the reaction Rh(Me-amd)(CO)2* → Rh(CH3NC(CH3)NCH2)(CO)2* + H* on Rh(111) precovered with 11.4 Al per nm², 1.57 nm² cell, Me-amd: N,N'-dimethylacetamidinate by harmonic transition-state theory on RPBE//rev-vdW-DF2 (remark: the surface itself rearranges; the layer rearranges into a higher form than its reference, and a lower one may exist; an adsorbed state may be short-lived; it may split as it lands; the layer has a lower arrangement that the search missed; the search may have missed a lower arrangement of the layer; may be too fast, as any rise to the separated fragments isn't counted) => log10(k_f/s⁻¹) at 200 °C 4.4, log10(k_f/s⁻¹) at 300 °C 5.8, log10(k_f/s⁻¹) at 400 °C 6.9
Ru(acac)3(ads) → Ru(CH₃C(O)CHC(CH₂)O)(acac)2(ads) + H(ads) on CO-precovered Ru(0001) (5.7 CO/nm²), 1.59 nm² cell, acac: acetylacetonate by harmonic transition-state theory on rev-vdW-DF2 (remark: this method missed its lab check on clean surfaces' barriers; may be too fast, as any rise to the separated fragments isn't counted) => log10(k_f/s⁻¹) at 200 °C 11.3, log10(k_f/s⁻¹) at 300 °C 11.6, log10(k_f/s⁻¹) at 400 °C 11.8
reaction Ir(cod)(Cp)* → Ir(Cp)* + cod* on Ir(211) precovered with 1.6 (Cp) per nm², 1.82 nm² cell, cod: 1,5-cyclooctadiene by harmonic transition-state theory on r2SCAN+rVV10//rev-vdW-DF2 (remark: the same calculation in rev-vdW-DF2 missed its lab check on clean surfaces' barriers; an adsorbate's ring lies on the surface, and has nearly left its metal; the barrier may be far too high, as the path may not begin at the reactant's lowest pose; the path may rise further; only an estimate, as no saddle converged; may be too fast, as any rise to the separated fragments isn't counted) => log10(k_f/s⁻¹) at 200 °C -15.2, log10(k_f/s⁻¹) at 300 °C -10.0, log10(k_f/s⁻¹) at 400 °C -6.3